A (0001) film of Cr3N2 (about 7 Å thick, with P for the outermost N) was studied in BLYP, where its work function equals 5.1 eV.
NbMoCo4 (10-10) (P-3m1) (12.1 Å film) was studied in DFT-r2SCAN (remark: doubtful), where its work function equals 4.3 eV.